3R-WS2 (R3m): theory against experiment

### Electronic dielectric constant
| source | value | notes |
|---|---|---|
| DFT-HSE06 | 10.3 | calculated |
| r²SCAN and r²SCAN+rVV10 | 10.7 | calculated |
| DFT-r2SCAN | 10.61 | calculated |
| PBE+D3(BJ) | 11.78 | calculated |
| r²SCAN+rVV10 shifted to the HSE06 gap | 10.9 | calculated |
| r²SCAN+rVV10 and r²SCAN | 10.71 | calculated |
| r²SCAN+D3(BJ) | 10.81 | calculated |
| expt. | 6.8 | 3R, along c, 77 K, derived from reflectance at 0.83 um, liquid-nitrogen temperature |
| expt. | 19 | 3R, in the basal plane, 298 K, derived from reflectance at 0.83 um |

### Density
| source | value | notes |
|---|---|---|
| vdW-DF3-opt2 | 7.69 g/cm³ | calculated |
| rVV10 | 7.391 g/cm³ | calculated |
| r²SCAN+rVV10 | 7.58 g/cm³ | calculated |
| PBE+D3(BJ) | 7.904 g/cm³ | calculated |
| r²SCAN+D3(BJ) | 7.644 g/cm³ | calculated |
| vdW-DF-cx | 7.75 g/cm³ | calculated |
| HSE06+D3 | 7.623 g/cm³ | calculated |
| r²SCAN+D4 | 7.53 g/cm³ | calculated |
| rev-vdW-DF2 | 7.638 g/cm³ | calculated |
| expt. | 7.73 g/cm³ | 3R |

### Band gap
| source | value | notes |
|---|---|---|
| GW (G₀W₀@PBEsol) | 1.29 eV | calculated |
| DFT-PBEsol | 0.88 eV | calculated |
| DFT-r2SCAN | 1.01 eV | calculated |
| TM | 1.09 eV | calculated |
| GW (G₀W₀@r²SCAN) | 1.47 eV | calculated |
| PBE0 | 2.14 eV | calculated |
| optPBE-vdW | 1.15 eV | calculated |
| DFT-PBE | 0.90 eV | calculated |
| PBEsol+D3(BJ)-ATM+SOC | 0.59 eV | calculated |
| OFR2 | 1.11 eV | calculated |
| GW (G₀W₀@PBE) | 1.30 eV | calculated |
| DFT-HSE06 | 1.60 eV | calculated |
| PBE0@PBE | 2.01 eV | calculated |
| SCAN+rVV10 | 1.20 eV | calculated |
| expt. | 2.07 eV | optical gap, 3R |